Computed values

Crystal  Symmetry  experiment  Method  Shear modulus [GPa]  Young's modulus [GPa]  Poisson ratio  Density [g/cm³]  Hydrostatic bulk modulus [GPa]  Universal anisotropy index
CaSb2O4  C2/m  -  r²SCAN+rVV10  21.1  52.3  0.24  5.04  28.2  3.3
ZnGeAsP  Cc  -  r²SCAN  49.4  122  0.24  4.79  76.8  0.47
C15 yttrium dialuminide  -  density = 3.933 g/cm³ (X-ray density), bulk modulus = 80 GPa  r²SCAN  68.5  162  0.18  3.92  85.6  0.06
MgNbPd4  C2/m  -  r²SCAN  56.1  151  0.34  9.67  161  1.4
Y6Ir5Au  Immm  -  r²SCAN  44.6  120  0.35  11.5  131  0.18
C6H12N6O10Zn  P-1  -  r²SCAN+rVV10  13.3  33.9  0.28  2.07  20.0  3.7
cubic perovskite LaCuO3  -  -  r²SCAN  110  277  0.26  7.34  194  0.11
La2Sc2As2O  I4/mmm  -  r²SCAN  51.1  130  0.27  5.97  90.1  0.40